Simulation summary

## (101) surface of α-cristobalite SiO2 with 4.9 fluorine atoms per square nanometer, etch step (*O)SiF3 + ClF3(g) → *OClF2 + SiF4(g) (ClF3 breaking the last Si-O back bond; once the site has reacted with 2 HF), 1.63 nm² surface cell
HSE06-D3(BJ)//r²SCAN+rVV10 with a ωB97M-V cluster correction results
remark: r2SCAN+rVV10 missed its lab check on barriers; a higher saddle may lie on the way; a lower path may exist; other bonds change too; the saddle may be that of another motion
activation barrier relative to the adsorbed reactants: 1.21 eV
energy of the transition state with respect to the infinitely separated reactants: 0.83 eV
activation energy of the reverse reaction starting from the adsorbed products: 1.08 eV
effective barrier (largest energy rise from an earlier to a later state along the pathway, including desorption): 1.21 eV